RPA@PBEsol//r2SCAN+rVV10 gives H$_{2}$O on α-cristobalite SiO$_{2}$(101) with 4.9 Cl/nm² (non-dissociative adsorption, θ = 0.61 nm⁻²) (remark: not checked against measurements) an energy of adsorption, negative when adsorption is favorable of -0.17 eV.